At the PBEsol level, TaNbC2 (R-3m) (on the lattice of TaMoC2) shows a density of states within about 0.2 eV of the Fermi energy of 0.322 states/eV per atom and an average Fermi velocity of 7.773 10⁵ m/s. At the PBE level, a two-dimensional (2D) nanosheet of GaSb (remark: doubtful) shows a density of states within about 0.2 eV of the Fermi energy of 0.225 states/eV per atom. According to WC, WReO₆ (No. 123) (+1.5% biaxial strain in the (110) plane) has a density of states within about 0.2 eV of the Fermi energy of 0.167 states/eV per atom, a strain energy of 8.659 meV per atom and a mean in-plane stress (negative in compression) of 6.600 GPa. According to PBE+D3(BJ), PtNbSe2Te2 (P3m1) has a density of states within about 0.2 eV of the Fermi energy of 0.566 states/eV per atom. At the PBEsol level, Ti2PtNiSi4 (Pm) shows a density of states within about 0.2 eV of the Fermi energy of 0.434 states/eV per atom. According to r2SCAN, CoAl₇ (No. 47) (+1.5% biaxial strain in the (001) plane) has a density of states within about 0.2 eV of the Fermi energy of 0.334 states/eV per atom. At the AM05 level, cubic YH₃ (-1.2% biaxial strain in the (001) plane) shows a density of states within about 0.2 eV of the Fermi energy of 0.085 states/eV per atom, a strain energy of -0.131 meV per atom and a mean in-plane stress (negative in compression) of -0.100 GPa. According to PBE, Si₅C (No. 156) (on the lattice of Ge5C) has a density of states within about 0.2 eV of the Fermi energy of 0.059 states/eV per atom. At the MS2 level, Ru2PtNi (P3m1) shows a density of states within about 0.2 eV of the Fermi energy of 1.193 states/eV per atom and an average Fermi velocity of 3.257 10⁵ m/s. At the PBEsol level, Cu₇Zn (No. 10) (-2% uniaxial strain along [100]) shows a density of states within about 0.2 eV of the Fermi energy of 0.323 states/eV per atom and a uniaxial tensile stress (negative in compression) of -3.095 GPa. At the PBEsol level, RuCoNiSi6 (P3m1) (+3% biaxial strain in the (0001) plane) shows a density of states within about 0.2 eV of the Fermi energy of 0.387 states/eV per atom and a mean in-plane stress (negative in compression) of 7.539 GPa. According to PW91, TaVMoSi₆ (No. 3) (at 1.5 GPa) has a density of states within about 0.2 eV of the Fermi energy of 0.402 states/eV per atom. According to PBEsol, ZrW₃Si₄ (No. 25) (remark: doubtful) has a density of states within about 0.2 eV of the Fermi energy of 0.432 states/eV per atom. At the PBEsol level, Li₂SeP (No. 166) (on the lattice of Ag2SeP) shows a density of states within about 0.2 eV of the Fermi energy of 0.735 states/eV per atom and an average Fermi velocity of 4.257 10⁵ m/s. At the PBE level, AgSn₃ (No. 187) shows a density of states within about 0.2 eV of the Fermi energy of 0.469 states/eV per atom, an average Fermi velocity of 9.576 10⁵ m/s, a Hill-averaged shear modulus G_H of 8.83 GPa, a Young's modulus (Voigt–Reuss–Hill average) of 25.03 GPa, an elastic modulus C11 of 60.03 GPa and an elastic modulus C12 of 47.79 GPa. At the PBEsol level, PdPtCo2O4 (C2/m) shows a density of states within about 0.2 eV of the Fermi energy of 0.192 states/eV per atom. According to rVV10, FeNbTe₂Se₂ (No. 187) has a density of states within about 0.2 eV of the Fermi energy of 0.915 states/eV per atom, an electron spin polarization in an energy window around E_F of -13.09 %, a Hill-averaged shear modulus G_H of 12.57 GPa, a Young's modulus (Voigt–Reuss–Hill average) of 34.05 GPa, an elastic modulus C11 of 79.25 GPa and an elastic modulus C12 of 36.66 GPa. At the WC level, corundum-type Ti2O3 (R-3c) (+3% biaxial strain in the (0001) plane) (remark: doubtful) shows a density of states within about 0.2 eV of the Fermi energy of 0.318 states/eV per atom. According to vdW-DF2, AgAu₂ (No. 63) (+1% biaxial strain in the (001) plane, other dimensions held) has a density of states within about 0.2 eV of the Fermi energy of 0.275 states/eV per atom. According to r2SCAN, NbLi (No. 51) has a density of states within about 0.2 eV of the Fermi energy of 0.822 states/eV per atom and an average Fermi velocity of 4.059 10⁵ m/s. At the r2SCAN+rVV10 level, TaSTe (No. 187) shows a density of states within about 0.2 eV of the Fermi energy of 1.007 states/eV per atom. According to optB88-vdW, Ca₃La₃Sn₂ (No. 47) (-4.5% biaxial strain in the (001) plane, other dimensions held) has a density of states within about 0.2 eV of the Fermi energy of 0.923 states/eV per atom, a strain energy of 41.18 meV per atom and a mean in-plane stress (negative in compression) of -4.954 GPa. According to SCAN, BaAl₄ (No. 139) (at 1 GPa) has a density of states within about 0.2 eV of the Fermi energy of 0.248 states/eV per atom. At the optB86b-vdW level, Mn3Co3GaPb (P4mm) (on the lattice of Mn3Co3GaGe) shows a density of states within about 0.2 eV of the Fermi energy of 1.078 states/eV per atom, an electron spin polarization in an energy window around E_F of -7.62 % and a largest local magnetic moment (spin contribution) of 2.385 Bohr magnetons. At the PBE level, Ta₂NbC₃ (No. 71) (on the lattice of Ta2VC3) shows a density of states within about 0.2 eV of the Fermi energy of 0.298 states/eV per atom. At the revPBE level, BaIn4Si3 (P4/mmm) (+0.8% uniaxial strain along [100]) shows a density of states within about 0.2 eV of the Fermi energy of 0.461 states/eV per atom, a strain energy of 0.084 meV per atom and a uniaxial tensile stress (negative in compression) of 0.091 GPa. According to r2SCAN, CoNi₃GeSi₃ (No. 6) (+2% biaxial strain in the (001) plane) (remark: doubtful: the average over energy may be far from the value at the Fermi level itself, and can even change the other way) has a density of states within about 0.2 eV of the Fermi energy of 0.276 states/eV per atom. At the WC level, VSi₂ (No. 63) shows a density of states within about 0.2 eV of the Fermi energy of 0.562 states/eV per atom. Measurements on Fe0.5Ni0.5 (alloy, Fm-3m) find an ordered moment of 2.6 μB (for Fe, neutron diffraction and magnetometry). At the PBE level, NiFe (No. 166) shows a density of states within about 0.2 eV of the Fermi energy of 0.844 states/eV per atom, an average Fermi velocity of 3.648 10⁵ m/s, an electron spin polarization in an energy window around E_F of -54.26 % and a largest local magnetic moment (spin contribution) of 2.499 Bohr magnetons. At the PBEsol level, Sc₂AlAs₃ (No. 187) shows a density of states within about 0.2 eV of the Fermi energy of 0.199 states/eV per atom. At the SCAN level, Hf₂TiMoSi₄ (No. 47) (at 16 GPa) shows a density of states within about 0.2 eV of the Fermi energy of 0.491 states/eV per atom. At the PBE level, NbC (No. 187) shows a density of states within about 0.2 eV of the Fermi energy of 0.833 states/eV per atom and an average Fermi velocity of 3.600 10⁵ m/s.